Simulation summary

SrMg4Zr in P-6m2 was studied in LDA (remark: doubtful), where its electronic DOS in a window of about ±0.4 eV centered on the Fermi energy equals 1.013 states/eV per atom.